Q: What does r2SCAN+rVV10 give for rubidium lead thallium bromide (RbPbTlBr6) [P312] (+0.75% biaxial strain in the (11-20) plane)?
A: The volume is 38.6 Å³ per atom.

Q: What does LDA give for potassium sodium indium iodide (K2NaInI4) [P2/m]?
A: The volume is 37.7 Å³ per atom.